First-principles data

At the DFT (r2SCAN) level, hexagonal Al₂Cr₃N₆ (space group P6₃22, No. 182) shows a volume of 8.4 Å³ per atom. According to DFT (r2SCAN), tetragonal YFe₁₁Ga (space group P4/nmm, No. 129) has a ΔEf of -0.07 eV per atom. According to DFT (r2SCAN), Pt4Si (space group P4/nmm) has a ΔEf of -0.48 eV per atom. According to DFT (r2SCAN), cubic ordered Mg₀.₅Zn₀.₅Al₂O₄ (space group F-43m, No. 216) has a volume of 9.4 Å³ per atom. According to DFT (r2SCAN), RbV3O8 (space group P21/m) has a volume of 13.8 Å³ per atom. According to DFT (r2SCAN), rhombohedral Ti₂Cu₂P₃ (space group R-3m, No. 166) has a volume of 14.6 Å³ per atom. According to hybrid DFT (HSE06), hexagonal SrBe₄SnO₇ (space group P6₃mc, No. 186) has a computed smallest valence-to-conduction band separation at the same k-point of 6.28 eV and a computed Eg (with SOC) of 6.28 eV. At the DFT (r2SCAN) level, the (210) surface of TaCoSi (space group Pnma) (remark: on (210), next to Co, Si and Ta) shows a r²SCAN barrier height Eb for dissociative chemisorption of gaseous N₂ of 0.32 eV, a r2SCAN activation energy for dissociation of adsorbed N₂ of 1.26 eV, a transition-state energy ETS for dissociative adsorption of N₂ (r²SCAN) of 0.32 eV and a dissociative chemisorption energy of N₂ with fragments on neighbouring sites at the r²SCAN level of -1.53 eV. At the DFT (r2SCAN) level, triclinic Na₂Sr₄(O₂)₅ (space group P-1, No. 2) shows a volume of 14.1 Å³ per atom. At the DFT (r2SCAN) level, Hf3NbC4 (space group R-3m) shows a modulus of elasticity in shear of 206 GPa and a Young modulus of 489 GPa. According to r2SCAN, against HSE06's band edges, the point defect As(Se) in orthorhombic Zn₂Al₂Se₅ (space group Cmc2₁, No. 36) has a deepest defect level measured from the nearest band edge of 0.59 eV, an acceptor level above the VBM of 0.59 eV, a classical capture barrier of 1.99 eV and an acceptor-related emission peak energy of 1.76 eV. At the the study of adsorption in HSE06 (starting from r2SCAN's structures) level, a (110) slab of orthorhombic boron arsenate (space group C222₁, No. 20) shows an adsorption energy E_ads of H₂O calculated with the HSE06 hybrid functional of -0.72 eV, an adsorption energy E_ads of NH₃ calculated with the HSE06 hybrid functional of -1.37 eV and an E_ads(H₂O) − E_ads(NH₃) (HSE06) of 0.65 eV. At the r2SCAN+rVV10 level, La12W4O25Cl10 (space group P1) shows a volumetric mass density of 6.38 g/cm3, a decomposition energy (negative if stable) of 40 meV per atom and a cohesive energy (E_coh) of 6.58 eV per atom. According to DFT (r2SCAN), hexagonal YZrRe₃Os (space group P6₃mc, No. 186) has a modulus of elasticity in shear of 66.1 GPa and a Young modulus of 182 GPa. At the DFT (r2SCAN) level, tetragonal Sm₅Ag₁₁In₄ (space group I4/m, No. 87) shows a volumetric mass density of 9.24 g/cm3, a decomposition energy (negative if stable) of 21 meV per atom and a total DOS at the Fermi energy of 0.46 per eV per atom. At the DFT (r2SCAN) level, the point defect V(Ga)⁰ in orthorhombic NbMo₂Ga₂B₄ (space group Immm, No. 71) shows a M_tot(with vacancy) − M_tot(pristine) of 0.00 Bohr magnetons. At the r2SCANh level, triclinic ordered Sr₂Ag₃Hg₀.₅Cd₀.₅As₃O₁₂ (space group P-1, No. 2) shows a volume of 14.6 Å³ per atom. According to r2SCAN+rVV10, orthorhombic PbLaS (space group Pmmn, No. 59) has a ΔEf of -1.60 eV per atom. According to DFT (r2SCAN), PbMg8Si7F48 (space group R-3) has a volumetric mass density of 3.42 g/cm3, a decomposition energy (negative if stable) of 11 meV per atom and a cohesive energy (E_coh) of 4.90 eV per atom. At the DFT (r2SCAN) level, Mg2NBr (space group Pna21) shows a ΔEf of -1.12 eV per atom. At the DFT (r2SCAN) level, triclinic AgSnF₆ (space group P-1, No. 2) shows a maximum on-site magnetic moment of 0.62 Bohr magnetons, a magnetization of 0.00 T and an E(lowest non-FM order) − E(FM) of -2 meV per magnetic atom. At the r2SCAN+rVV10 level, trigonal Ag₂Hg₄Ni₃F₃₀ (space group P-3, No. 147) shows a total magnetic moment per atom of 0.00 μB/atom. At the hybrid DFT (HSE06) level, orthorhombic ordered Li₂Cd₀.₅Zn₀.₅In₂Se₂S₃ (space group Pmc2₁, No. 26) shows a computed smallest valence-to-conduction band separation at the same k-point of 2.08 eV. According to r2SCAN+rVV10, a (210) slab of orthorhombic CuBe₂GaTe₄ (space group Pmn2₁, No. 31) has a specific surface energy of 0.49 J m⁻².